First-principles data

r2SCAN meta-GGA gives 1T-rhodium ditelluride a principal plasma energy ratio ħω_p,mid/ħω_p,max of 1, a solar absorptance of a flat surface of 41 %, a visible light transmission (VLT) at 10 nm film thickness of 21 %, a −ε<sub>1</sub>/ε<sub>2</sub> at 633 nm of 0.02, a spectral reflectance at 633 nm of 56 % and a reflectance contrast between polarisations at 633 nm of 10 points.
r2SCAN+rVV10 gives CaLa<sub>2</sub>Sb<sub>2</sub> (space group I4/mmm) a principal plasma energy ratio ħω_p,mid/ħω_p,max of 1, a solar absorptance of a flat surface of 63 %, a visible light transmission (VLT) at 200 nm film thickness of 1 %, a −ε<sub>1</sub>/ε<sub>2</sub> at 555 nm of 0.00, a spectral reflectance at 555 nm of 35 % and a reflectance contrast between polarisations at 555 nm of 3 points.
r2SCAN meta-GGA gives ScNiBC (space group P4/nmm) a principal plasma energy ratio ħω_p,mid/ħω_p,max of 0.77, a solar absorptance of a flat surface of 49 %, a visible light transmission (VLT) at 10 nm film thickness of 25 %, a −ε<sub>1</sub>/ε<sub>2</sub> at 633 nm of 0.00, a spectral reflectance at 633 nm of 49 % and a reflectance contrast between polarisations at 633 nm of 8 points.
r2SCAN meta-GGA gives Ti<sub>5</sub>Sn<sub>3</sub>O (space group P6<sub>3</sub>/mcm) a principal plasma energy ratio ħω_p,mid/ħω_p,max of 0.52, a solar absorptance of a flat surface of 47 %, a visible light transmission (VLT) at 10 nm film thickness of 26 %, a −ε<sub>1</sub>/ε<sub>2</sub> at 633 nm of 0.00, a spectral reflectance at 633 nm of 52 % and a reflectance contrast between polarisations at 633 nm of 14 points.
r2SCAN meta-GGA predicts that Zr4N (space group Cmce) has a principal plasma energy ratio ħω_p,mid/ħω_p,max of 0.94, a solar absorptance of a flat surface of 44 %, a visible light transmission (VLT) at 10 nm film thickness of 24 %, a −ε<sub>1</sub>/ε<sub>2</sub> at 633 nm of 0.00, a spectral reflectance at 633 nm of 54 % and a reflectance contrast between polarisations at 633 nm of 6 points.
r2SCAN+rVV10 predicts that Sc6CoSb2 (space group P-62m) has a principal plasma energy ratio ħω_p,mid/ħω_p,max of 0.54, a solar absorptance of a flat surface of 52 %, a visible light transmission (VLT) at 200 nm film thickness of 0.00 %, a −ε<sub>1</sub>/ε<sub>2</sub> at 555 nm of 0.00, a spectral reflectance at 555 nm of 42 % and a reflectance contrast between polarisations at 555 nm of 4 points.
r2SCAN+D4 gives TiMo<sub>5</sub> (space group C2/m) a principal plasma energy ratio ħω_p,mid/ħω_p,max of 0.96 and a solar absorptance of a flat surface of 33 %.
r2SCAN meta-GGA predicts that TiNiZn<sub>3</sub> (space group P4/nmm) has a principal plasma energy ratio ħω_p,mid/ħω_p,max of 1, a solar absorptance of a flat surface of 41 %, a visible light transmission (VLT) at 200 nm film thickness of 0.00 %, a −ε<sub>1</sub>/ε<sub>2</sub> at 555 nm of 0.00, a spectral reflectance at 555 nm of 52 % and a reflectance contrast between polarisations at 555 nm of 7 points.
r2SCAN meta-GGA predicts that NdPtGa<sub>3</sub> (space group I-4m2) has a principal plasma energy ratio ħω_p,mid/ħω_p,max of 0.94, a solar absorptance of a flat surface of 43 %, a visible light transmission (VLT) at 10 nm film thickness of 28 %, a −ε<sub>1</sub>/ε<sub>2</sub> at 300 nm of 0.04, a spectral reflectance at 300 nm of 45 % and a reflectance contrast between polarisations at 300 nm of 1 points.
r2SCAN meta-GGA gives Pd3Te2Se6 (space group R-3) a principal plasma energy ratio ħω_p,mid/ħω_p,max of 1, a solar absorptance of a flat surface of 51 %, a visible light transmission (VLT) at 200 nm film thickness of 0.00 %, a −ε<sub>1</sub>/ε<sub>2</sub> at 555 nm of 0.00, a spectral reflectance at 555 nm of 44 % and a reflectance contrast between polarisations at 555 nm of 8 points.
r2SCAN meta-GGA gives HfNiBi (space group Pmma) a principal plasma energy ratio ħω_p,mid/ħω_p,max of 0.54, a solar absorptance of a flat surface of 45 %, a visible light transmission (VLT) at 200 nm film thickness of 0.00 %, a −ε<sub>1</sub>/ε<sub>2</sub> at 555 nm of 0.00, a spectral reflectance at 555 nm of 46 % and a reflectance contrast between polarisations at 555 nm of 11 points.
r2SCAN meta-GGA predicts that W<sub>2</sub>P<sub>3</sub> (space group C2/m) has a principal plasma energy ratio ħω_p,mid/ħω_p,max of 0.61, a solar absorptance of a flat surface of 52 %, a visible light transmission (VLT) at 200 nm film thickness of 0.00 %, a −ε<sub>1</sub>/ε<sub>2</sub> at 555 nm of 0.00, a spectral reflectance at 555 nm of 44 % and a reflectance contrast between polarisations at 555 nm of 1 points.
r2SCAN meta-GGA predicts that Mg2ZrSn (space group P4/mmm) has a principal plasma energy ratio ħω_p,mid/ħω_p,max of 0.97, a solar absorptance of a flat surface of 47 %, a visible light transmission (VLT) at 200 nm film thickness of 0.00 %, a −ε<sub>1</sub>/ε<sub>2</sub> at 555 nm of 0.00, a spectral reflectance at 555 nm of 48 % and a reflectance contrast between polarisations at 555 nm of 6 points.
r2SCAN meta-GGA gives ErFe₂Al (space group P6₃/mmc, no. 194) a principal plasma energy ratio ħω_p,mid/ħω_p,max of 1, a solar absorptance of a flat surface of 40 %, a visible light transmission (VLT) at 10 nm film thickness of 27 %, a −ε<sub>1</sub>/ε<sub>2</sub> at 633 nm of 0.27, a spectral reflectance at 633 nm of 59 % and a reflectance contrast between polarisations at 633 nm of 18 points.
r2SCAN meta-GGA predicts that Pt<sub>4</sub>B<sub>3</sub> (space group C2/c) has a principal plasma energy ratio ħω_p,mid/ħω_p,max of 0.97, a solar absorptance of a flat surface of 40 %, a visible light transmission (VLT) at 10 nm film thickness of 23 %, a −ε<sub>1</sub>/ε<sub>2</sub> at 633 nm of 0.10, a spectral reflectance at 633 nm of 58 % and a reflectance contrast between polarisations at 633 nm of 13 points.
r2SCAN meta-GGA predicts that D019 Ti<sub>3</sub>In has a principal plasma energy ratio ħω_p,mid/ħω_p,max of 0.67, a solar absorptance of a flat surface of 42 %, a visible light transmission (VLT) at 10 nm film thickness of 24 %, a −ε<sub>1</sub>/ε<sub>2</sub> at 633 nm of 0.01, a spectral reflectance at 633 nm of 54 % and a reflectance contrast between polarisations at 633 nm of 2 points.
r2SCAN+rVV10 gives ZrV2Te4 (space group C2/m) (remark: only rough, in a semimetal) a principal plasma energy ratio ħω_p,mid/ħω_p,max of 0.90.
r2SCAN+rVV10 gives SrLa<sub>3</sub>Te<sub>4</sub> (space group R-3m) a principal plasma energy ratio ħω_p,mid/ħω_p,max of 1, a solar absorptance of a flat surface of 59 % and a −ε<sub>1</sub>/ε<sub>2</sub> at 300 nm of 0.00.
r2SCAN meta-GGA gives Sc<sub>4</sub>GeSe<sub>3</sub> (space group C2/m) a principal plasma energy ratio ħω_p,mid/ħω_p,max of 1, a solar absorptance of a flat surface of 58 %, a visible light transmission (VLT) at 10 nm film thickness of 43 %, a −ε<sub>1</sub>/ε<sub>2</sub> at 633 nm of 0.00, a spectral reflectance at 633 nm of 32 % and a reflectance contrast between polarisations at 633 nm of 2 points.
r2SCAN meta-GGA gives Fe<sub>8</sub>Ir (space group I4/mmm) a principal plasma energy ratio ħω_p,mid/ħω_p,max of 0.92, a solar absorptance of a flat surface of 39 %, a visible light transmission (VLT) at 10 nm film thickness of 23 %, a −ε<sub>1</sub>/ε<sub>2</sub> at 633 nm of 0.09, a spectral reflectance at 633 nm of 56 % and a reflectance contrast between polarisations at 633 nm of 3 points.
r2SCAN meta-GGA gives Ag2CuAsTe4 (space group I-4) (remark: only rough, in a semimetal) a principal plasma energy ratio ħω_p,mid/ħω_p,max of 1.
r2SCAN meta-GGA gives LaAl (space group Cmcm) a principal plasma energy ratio ħω_p,mid/ħω_p,max of 0.86, a solar absorptance of a flat surface of 37 %, a visible light transmission (VLT) at 10 nm film thickness of 17 %, a −ε<sub>1</sub>/ε<sub>2</sub> at 633 nm of 0.12, a spectral reflectance at 633 nm of 61 % and a reflectance contrast between polarisations at 633 nm of 3 points.
r2SCAN+rVV10 predicts that La<sub>3</sub>Ga<sub>3</sub>Al (space group Imm2) has a principal plasma energy ratio ħω_p,mid/ħω_p,max of 0.62, a solar absorptance of a flat surface of 48 %, a visible light transmission (VLT) at 10 nm film thickness of 23 %, a −ε<sub>1</sub>/ε<sub>2</sub> at 633 nm of 0.00, a spectral reflectance at 633 nm of 50 % and a reflectance contrast between polarisations at 633 nm of 3 points.
r2SCAN+rVV10 predicts that Sc<sub>3</sub>Mg<sub>8</sub> (space group R-3m) has a principal plasma energy ratio ħω_p,mid/ħω_p,max of 0.96, a solar absorptance of a flat surface of 36 %, a visible light transmission (VLT) at 10 nm film thickness of 26 %, a −ε<sub>1</sub>/ε<sub>2</sub> at 633 nm of 0.50, a spectral reflectance at 633 nm of 64 % and a reflectance contrast between polarisations at 633 nm of 2 points.
r2SCAN+rVV10 predicts that Ti<sub>2</sub>CuSb<sub>3</sub> (space group P-4m2) has a principal plasma energy ratio ħω_p,mid/ħω_p,max of 1, a solar absorptance of a flat surface of 47 %, a visible light transmission (VLT) at 10 nm film thickness of 23 %, a −ε<sub>1</sub>/ε<sub>2</sub> at 1064 nm of 0.00, a spectral reflectance at 1064 nm of 55 % and a reflectance contrast between polarisations at 1064 nm of 5 points.
r2SCAN meta-GGA gives Sc2PtGe (space group P21/m) a principal plasma energy ratio ħω_p,mid/ħω_p,max of 0.38, a solar absorptance of a flat surface of 45 %, a visible light transmission (VLT) at 10 nm film thickness of 26 %, a −ε<sub>1</sub>/ε<sub>2</sub> at 633 nm of 0.00, a spectral reflectance at 633 nm of 53 % and a reflectance contrast between polarisations at 633 nm of 8 points.
r2SCAN meta-GGA predicts that Sc<sub>2</sub>Co<sub>3</sub>Si<sub>5</sub> (space group C2/c) has a principal plasma energy ratio ħω_p,mid/ħω_p,max of 0.96, a solar absorptance of a flat surface of 50 %, a visible light transmission (VLT) at 200 nm film thickness of 0.00 %, a −ε<sub>1</sub>/ε<sub>2</sub> at 555 nm of 0.00, a spectral reflectance at 555 nm of 47 % and a reflectance contrast between polarisations at 555 nm of 7 points.
r2SCAN meta-GGA gives SrMg<sub>3</sub>Ga<sub>2</sub> (space group C2/m) a principal plasma energy ratio ħω_p,mid/ħω_p,max of 0.90, a solar absorptance of a flat surface of 38 %, a −ε<sub>1</sub>/ε<sub>2</sub> at 1064 nm of 0.06, a spectral reflectance at 1064 nm of 62 % and a reflectance contrast between polarisations at 1064 nm of 11 points.
r2SCAN meta-GGA gives Ti5Ru (space group C2/m) a principal plasma energy ratio ħω_p,mid/ħω_p,max of 0.85, a solar absorptance of a flat surface of 42 %, a visible light transmission (VLT) at 10 nm film thickness of 16 %, a −ε<sub>1</sub>/ε<sub>2</sub> at 633 nm of 0.00, a spectral reflectance at 633 nm of 55 % and a reflectance contrast between polarisations at 633 nm of 3 points.
r2SCAN+rVV10 predicts that SnSb<sub>3</sub> (space group R-3m) has a principal plasma energy ratio ħω_p,mid/ħω_p,max of 0.91, a solar absorptance of a flat surface of 28 %, a visible light transmission (VLT) at 10 nm film thickness of 9 %, a −ε<sub>1</sub>/ε<sub>2</sub> at 532 nm of 0.81, a spectral reflectance at 532 nm of 77 % and a reflectance contrast between polarisations at 532 nm of 3 points.
r2SCAN meta-GGA predicts that MnAl<sub>3</sub> (space group I4/mmm) has a principal plasma energy ratio ħω_p,mid/ħω_p,max of 1, a solar absorptance of a flat surface of 39 %, a visible light transmission (VLT) at 10 nm film thickness of 12 %, a −ε<sub>1</sub>/ε<sub>2</sub> at 250 nm of 0.66, a spectral reflectance at 250 nm of 61 % and a reflectance contrast between polarisations at 250 nm of 2 points.
r2SCAN meta-GGA predicts that La<sub>3</sub>RhSn (space group Pnma) has a principal plasma energy ratio ħω_p,mid/ħω_p,max of 0.93, a solar absorptance of a flat surface of 47 %, a visible light transmission (VLT) at 10 nm film thickness of 28 %, a −ε<sub>1</sub>/ε<sub>2</sub> at 633 nm of 0.00, a spectral reflectance at 633 nm of 53 % and a reflectance contrast between polarisations at 633 nm of 10 points.